Simulation summary

RuSbO4 (I4_1md), at 300 K | DFT-r2SCAN | grain-interior phonon thermal conductivity parallel to a at 100 nm grain size: 17 W/(m·K) | phonon thermal conductivity in the b direction inside one 100 nm grain: 17 W/(m·K) | c-axis lattice thermal conductivity of a single 100 nm grain: 24 W/(m·K)
SrCu2S2 (Pnma), at 300 K | DFT-r2SCAN | grain-interior phonon thermal conductivity parallel to a at 100 nm grain size: 0.84 W/(m·K) | phonon thermal conductivity in the b direction inside one 100 nm grain: 1.2 W/(m·K) | c-axis lattice thermal conductivity of a single 100 nm grain: 0.92 W/(m·K)
CdSiSb2 (I-42d), at 300 K | r2SCAN+rVV10 | grain-interior phonon thermal conductivity parallel to a at 100 nm grain size: 3.0 W/(m·K) | phonon thermal conductivity in the b direction inside one 100 nm grain: 3.0 W/(m·K) | c-axis lattice thermal conductivity of a single 100 nm grain: 2.1 W/(m·K)
Zn5Te4Se (P3m1), at 300 K | r2SCAN+rVV10 | grain-interior phonon thermal conductivity parallel to a at 100 nm grain size: 5.3 W/(m·K) | phonon thermal conductivity in the b direction inside one 100 nm grain: 5.3 W/(m·K) | c-axis lattice thermal conductivity of a single 100 nm grain: 2.9 W/(m·K)
BP3N6 (P2_1/c), at 300 K | DFT-r2SCAN | grain-interior phonon thermal conductivity parallel to a at 100 nm grain size: 27 W/(m·K) | phonon thermal conductivity in the b direction inside one 100 nm grain: 26 W/(m·K) | c-axis lattice thermal conductivity of a single 100 nm grain: 18 W/(m·K)
Ca3BiTe (Cmce), at 300 K | r2SCAN+rVV10 | grain-interior phonon thermal conductivity parallel to a at 100 nm grain size: 0.64 W/(m·K) | phonon thermal conductivity in the b direction inside one 100 nm grain: 1.0 W/(m·K) | c-axis lattice thermal conductivity of a single 100 nm grain: 0.93 W/(m·K)
Ag2CdSiSe2S2 (Fmm2), at 300 K | DFT-r2SCAN | grain-interior phonon thermal conductivity parallel to a at 100 nm grain size: 0.53 W/(m·K) | phonon thermal conductivity in the b direction inside one 100 nm grain: 0.55 W/(m·K) | c-axis lattice thermal conductivity of a single 100 nm grain: 0.36 W/(m·K)
BaTa2O6 (Pbam), at 300 K | DFT-r2SCAN | grain-interior phonon thermal conductivity parallel to a at 100 nm grain size: 2.0 W/(m·K) | phonon thermal conductivity in the b direction inside one 100 nm grain: 1.8 W/(m·K) | c-axis lattice thermal conductivity of a single 100 nm grain: 7.8 W/(m·K)